DFT results

Al on Ga's site with added H near the interface of amorphous SiO2 on amorphous InGaZnO4 (model 2), 6.4 Å into the amorphous InGaZnO4 from interface 1; DFT-HSE06 (remark: one site in one model; not checked against measurements); reaction energy of passivation with H2 as the atomic reservoir, EF at midgap of amorphous InGaZnO4 (negative if exothermic) -2.27 eV
V_O + 2H near the interface of a-Al2O3 on bixbyite In2O3(001), 0.1 Å into the amorphous Al2O3 from interface 1; DFT-HSE06 (remark: one site in one model; a nearby site is lower; a lower state of another sort isn't counted; a lower structure may be missing; the passivant doesn't stay bonded at the defect; the defect moves or rebonds away from this site; includes a wider rearrangement of the stack; an unsure charge correction; not checked against measurements); energy change on passivation, with atoms drawn from or returned to molecular H2 and the Fermi energy at the bandgap center of bixbyite-phase In2O3 (negative if energy is released) -4.21 eV
complex of one oxygen vacancy and 2 hydrogen atoms near the a-Al2O3/a-InGaZnO4 interface, 2.5 Å into the amorphous InGaZnO4 from interface 2; HISS (remark: one site in one model; a nearby site is lower; a lower state of another sort isn't counted; a lower structure may be missing; the passivant doesn't stay bonded at the defect; includes a wider rearrangement of the stack; an unsure charge correction; not checked against measurements); reaction energy of passivation with H2 as the atomic reservoir, EF at midgap of amorphous InGaZnO4 (negative if exothermic) -3.74 eV
Ge DB (back bonds: 2 Ge, 1 O) + H near the SiO2/Ge(001) interface, 0.6 Å into the Ge from interface 1; DFT-HSE06 (remark: one site in one model; a lower structure may be missing; not checked against measurements); E(products) − E(reactants) for passivation by atom exchange with molecular H2, with εF at germanium midgap -0.57 eV